Calculated properties

OH on the W-ended clean WC(0001) slab, coverage 1.14 per nm², intact; vdW-DF2 (remark: at best metastable, as a reacted form is lower in r2SCAN+rVV10); min. d(O–W), adsorbate O to surface W: 2.23 Å